First-principles data

| formula | space group | method | calculated onset above band gap [eV] | onset of direct absorption at 10 per μm [eV] | direct absorption at 589 nm [per μm] | efficiency of an ideal solar cell 0.5 μm thick by direct absorption [%] |
|---|---|---|---|---|---|---|
| ReBr4 | C2/m | r2SCAN+rVV10 shifted to the HSE06 gap | 0.16 | 2.04 | 23 | 24.0 |
| ZnCoSnO4 | Imma | r2SCAN+U shifted to the HSE06 gap | 1.30 | 4.36 | 0.00 | 2.2 |
| monoclinic NaCo(SO4)2 | C2/m, no. 12 | r2SCAN+U shifted to the HSE06 gap | 0.15 | 2.58 | 0.00 | 14.1 |
| monoclinic Hg3VO2F6 | C2/m, no. 12 | r2SCAN+U+rVV10 shifted to the HSE06 gap | 0.33 | 4.08 | 0.00 | 4.1 |